Computed values

| compound | space group | method | remark | result |
|---|---|---|---|---|
| Cu₂Al₃ | P3̄m1 | HSE06 | - | density of electronic states g(E) within roughly 0.2 eV on either side of the Fermi level 0.193 states/eV per atom |
| Mo₂RhCu | Pmmm | PBEsol+DMFT | - | largest long-lived d-shell local moment in the paramagnetic state 0.124 Bohr magnetons; maximum short-time (τ = 0) d-shell moment 1.771 Bohr magnetons; quasi-particle mass in units of the bare band mass 1.118 |
| GaAlNP | Pmn2₁ | HSE06 | - | electron effective mass m* 0.19 m₀ |
| ordered PdIn₀.₅Al₀.₅ | Fm3̄m | r2SCAN | doubtful: two programs disagree under PBEsol | electron-phonon interaction constant lambda 0.556 |